First-principles data

Calculations on the point defect Ni_Mg in CuMgAs [P4/nmm, no. 129] with r2SCAN with HSE06 band edges yield an unpaired electron count at charge 0 of 2, an unpaired electron count at charge -1 of 1 and an unpaired electron count at charge -2 of 0.00.
Calculations on Nb on W's site in Mg3WN4 [Pmn21] with r2SCAN with HSE06 band edges yield an unpaired electron count at charge +3 of 0.00, an unpaired electron count at charge +2 of 1, an unpaired electron count at charge 0 of 1 and an unpaired electron count at charge -1 of 0.00.
With r2SCAN+rVV10 with HSE06 band edges, we obtain for the point defect V_Te in ordered CuAlTe1.5S0.5 [C2, no. 5] (Wyckoff site 2a, x = 0, y = 0.73, z = 0) (remark: further charges may be stable) an unpaired electron count at charge +2 of 0.00, an unpaired electron count at charge 0 of 0.00, an unpaired electron count at charge -1 of 1 and an unpaired electron count at charge -2 of 0.00.
Calculations on La on Sr's site in Li2SrGeS4 [I-42m] with r2SCAN with HSE06 band edges (remark: further charges may be stable) yield an unpaired electron count at charge +1 of 0.00 and an unpaired electron count at charge 0 of 1.
With r2SCAN with HSE06 band edges, we obtain for Li on Hg's site in HgBeS2 [I-42d] an unpaired electron count at charge 0 of 1 and an unpaired electron count at charge -1 of 0.00.
Calculations on the point defect Sb_Ge in Ba2GeO4 [P21/c, no. 14] with r2SCAN with HSE06 band edges yield an unpaired electron count at charge +1 of 0.00, an unpaired electron count at charge -1 of 0.00, an unpaired electron count at charge -2 of 1 and an unpaired electron count at charge -3 of 0.00.
With r2SCAN with HSE06 band edges, we obtain for the point defect Zr_Sc in ordered Sc0.25Al0.75N [Cm, no. 8] (remark: further charges may be stable) an unpaired electron count at charge +1 of 0.00 and an unpaired electron count at charge 0 of 1.
Calculations on the point defect In_Cd in ordered Mg0.4Cd0.6Te0.2S0.8 [I-4m2, no. 119] (4e site (0, 0, 0.19)) with r2SCAN+rVV10 with HSE06 band edges (remark: further charges may be stable) yield an unpaired electron count at charge +1 of 0.00 and an unpaired electron count at charge 0 of 1.
With r2SCAN+rVV10 with HSE06 band edges, we obtain for the point defect Ni_i in monoclinic As2Se3 [P21/c, no. 14] (remark: further charges may be stable) an unpaired electron count at charge +2 of 2, an unpaired electron count at charge +1 of 1 and an unpaired electron count at charge 0 of 0.00.
Calculations on the point defect Al_Hf in Sr7HfB6O18 [R-3, no. 148] with r2SCAN with HSE06 band edges (remark: further charges may be stable) yield an unpaired electron count at charge 0 of 1 and an unpaired electron count at charge -1 of 0.00.
With r2SCAN with HSE06 band edges, we obtain for the point defect V_O in Tm3B5O12 [Pmna, no. 53] (4h position, fractional coordinates 0, 0.24, 0.93) (remark: further charges may be stable) an unpaired electron count at charge +2 of 0.00, an unpaired electron count at charge 0 of 0.00 and an unpaired electron count at charge -1 of 1.
Calculations on F on S's site in 2H-WS2 [P63/mmc] with r2SCAN+rVV10 with HSE06 band edges yield an unpaired electron count at charge +1 of 0.00, an unpaired electron count at charge 0 of 1 and an unpaired electron count at charge -1 of 0.00.
Calculations on the point defect N_O in andalusite (Al2SiO5) (4g site at (0.42, 0.64, 0)) with r2SCAN with HSE06 band edges (remark: further charges may be stable) yield an unpaired electron count at charge +2 of 1, an unpaired electron count at charge 0 of 1 and an unpaired electron count at charge -1 of 0.00.
Calculations on Cr on Mg's site in MgZn3O4 [Pmn21] with r2SCAN with HSE06 band edges (remark: further charges may be stable) yield an unpaired electron count at charge +2 of 2 and an unpaired electron count at charge +1 of 3.
With r2SCAN with HSE06 band edges, we obtain for In on Cd's site in CdSbS2Cl [Pnma] an unpaired electron count at charge +1 of 0.00, an unpaired electron count at charge 0 of 1 and an unpaired electron count at charge -1 of 0.00.
With r2SCAN+rVV10 with HSE06 band edges, we obtain for the point defect S_Ga in GaYS3 [Ama2, no. 40] (remark: further charges may be stable) an unpaired electron count at charge +3 of 0.00, an unpaired electron count at charge +1 of 0.00, an unpaired electron count at charge 0 of 1, an unpaired electron count at charge -1 of 0.00 and an unpaired electron count at charge -2 of 1.
With r2SCAN with HSE06 band edges, we obtain for Al on Hf's site in Hf3O3N2 [Cmcm] (site 4c at 0 0.19 0.25) (remark: further charges may be stable) an unpaired electron count at charge 0 of 1 and an unpaired electron count at charge -1 of 0.00.
Calculations on the point defect Mg_Y in CuY3SiS7 [P63, no. 173] with r2SCAN with HSE06 band edges (remark: further charges may be stable) yield an unpaired electron count at charge 0 of 1 and an unpaired electron count at charge -1 of 0.00.
With r2SCAN with HSE06 band edges, we obtain for the point defect Mg_La in Ag3LaP2S8 [C2/c, no. 15] an unpaired electron count at charge 0 of 1 and an unpaired electron count at charge -1 of 0.00.
With r2SCAN with HSE06 band edges, we obtain for interstitial O in Au2O3 [Fdd2] an unpaired electron count at charge +1 of 1 and an unpaired electron count at charge 0 of 0.00.
Calculations on the point defect V_S in skutterudite Co2Ge3S3 [R-3, no. 148] (site (0.05, 0.45, 0.1), multiplicity 18, Wyckoff letter f) with r2SCAN with HSE06 band edges (remark: further charges may be stable) yield an unpaired electron count at charge 0 of 0.00, an unpaired electron count at charge -1 of 1 and an unpaired electron count at charge -2 of 2.
Calculations on the point defect H_i in ZnSeO3 [Pnma, no. 62] with r2SCAN with HSE06 band edges yield an unpaired electron count at charge +1 of 0.00, an unpaired electron count at charge 0 of 1 and an unpaired electron count at charge -1 of 0.00.
With r2SCAN+rVV10 with HSE06 band edges, we obtain for the point defect Mn_Ca in rock-salt CaSe an unpaired electron count at charge +1 of 4 and an unpaired electron count at charge 0 of 5.
Calculations on the point defect Na_i in alpha-quartz SiO2 [P3221, no. 154] with r2SCAN with HSE06 band edges (remark: further charges may be stable) yield an unpaired electron count at charge +1 of 0.00 and an unpaired electron count at charge 0 of 1.
Calculations on the point defect Ge_S in PdGeS3 [C2/m, no. 12] (site multiplicity 4, Wyckoff letter i, coordinates 0.42, 0, 0.71) with r2SCAN+rVV10 with HSE06 band edges (remark: further charges may be stable) yield an unpaired electron count at charge +2 of 0.00, an unpaired electron count at charge +1 of 1, an unpaired electron count at charge 0 of 0.00, an unpaired electron count at charge -1 of 1 and an unpaired electron count at charge -2 of 0.00.
Calculations on the point defect Co_Al in B3 AlP with r2SCAN with HSE06 band edges yield an unpaired electron count at charge +1 of 1, an unpaired electron count at charge 0 of 2 and an unpaired electron count at charge -1 of 3.
Calculations on the point defect O_Sn in antiperovskite SnSr3O [Pm-3m, no. 221] with r2SCAN+rVV10 with HSE06 band edges (remark: further charges may be stable) yield an unpaired electron count at charge +1 of 1.
Calculations on the point defect S_Se in ZnMg2Se2S [Cmc21, no. 36] with r2SCAN with HSE06 band edges yield an unpaired electron count at charge +1 of 1 and an unpaired electron count at charge 0 of 0.00.
With r2SCAN with HSE06 band edges, we obtain for F on O's site in orthorhombic LaYO3 [Pnma] (site 8d at 0.19 0.57 0.69) (remark: further charges may be stable) an unpaired electron count at charge +1 of 0.00, an unpaired electron count at charge 0 of 1 and an unpaired electron count at charge -1 of 0.00.
With r2SCAN with HSE06 band edges, we obtain for the point defect Sb_i in Cu3SbSe3 [Pnma, no. 62] (remark: further charges may be stable) an unpaired electron count at charge +3 of 0.00, an unpaired electron count at charge +1 of 0.00, an unpaired electron count at charge 0 of 1 and an unpaired electron count at charge -1 of 0.00.
Calculations on the point defect Pt_i in Pt2PdMgO6 [Cmmm, no. 65] with r2SCAN with HSE06 band edges (remark: further charges may be stable) yield an unpaired electron count at charge +2 of 0.00 and an unpaired electron count at charge +1 of 1.
With r2SCAN with HSE06 band edges, we obtain for the point defect O_i in V3IrO9 [C2/c, no. 15] (remark: further charges may be stable) an unpaired electron count at charge -1 of 1 and an unpaired electron count at charge -2 of 0.00.